| Crystal | System | Theory | Remark | Transition-state B–H bond length for the bond being broken [Å] | Modulus of the imaginary harmonic frequency of the transition structure on a rigid slab [cm⁻¹] | Bader charge on the adsorbate in the transition state (net) [e] | Zero-point energy correction to the forward activation energy [eV] |
|---|---|---|---|---|---|---|---|
| the reaction BH2F* → BHF* + H* on Mo(111) | - | rev-vdW-DF2 | - | 1.66 | 385 | -0.97 | -0.08 |
| BH3* → BH2* + H* on Ru(0001) precovered with 11.8 F/nm² | 1.02 nm² cell | rev-vdW-DF2 | the barrier may be too high, as the path starts above the reactants' lowest state | 2.44 | 158 | -0.07 | -0.11 |
| BHF* → BF* + H* on Pt(111) | - | rev-vdW-DF2 | the saddle is mainly another motion than the bond's breaking | 1.21 | 67 | 0.29 | -0.02 |
| the reaction BH2OC(CF3)(CHC(CF3)(O))* → BHOC(CF3)(CHC(CF3)(O))* + H* on Cu(111) | - | rev-vdW-DF2 | - | 1.75 | 662 | -1.16 | -0.12 |
| the reaction BH2* → BH* + H* on Ir(111) | - | rev-vdW-DF2 | - | 1.44 | 467 | 0.16 | -0.02 |